Simulation summary

PBEsol gives a (11-20) film of C2Y3 (roughly 7 Å in thickness, outermost Y sites occupied by Sc) a vacuum work function of 2.78 eV.
HSE06 predicts that GaHf5(010) surface (space group Cmmm) (film 6.5 angstroms in thickness) has a vacuum work function of 3.87 eV.
r²SCAN-L predicts that HfNbSn(100) surface (space group I4/mmm) (film 8.0 angstroms in thickness) has a vacuum work function of 4.27 eV.
r²SCAN+SOC predicts that Bi2GeRh3(100) surface (space group Cmc21) (film 11.6 angstroms in thickness) has a vacuum work function of 4.31 eV.